DFT results

Task: estimate the r²SCAN result for low-density amorphous InGaZnO4 (4.75 g/cm³) with an O vacancy (mean across sites) (remark: a learned potential made the glass; not checked against measurements).
Answer: Ea,min (single vacancy hop, q = +2) 0.66 eV